Calculated properties

At the AM05 level, a neutral As vacancy defect (8-fold site) in tungsten diarsenide (C2/m, No. 12) (supercell of 36 atoms) shows a density of states within about 0.4 eV of the Fermi level of 0.463 states/eV per atom.